DFT results

compound  system  functional  remark  harmonic wavenumber of the band's lowest mode [cm-1]  harmonic wavenumber of the band's highest mode [cm-1]
α-cristobalite SiO2(101) with 4.9 single silanols per nm²  band of the rock of CH3 bonded to N (mixed with the antisymmetric N-C stretch of CH3 bonded to N; the 4th highest in wavenumber of 4 such; 4 modes per cell) at the reacting site after the step O-H* + SiMe2(NMe2)2 → O-SiMe(NMe2)2* + CH4, 1.6 nm² cell  r²SCAN+rVV10  such values missed their lab check in r2SCAN+rVV10; the product may have lower forms  1076  1117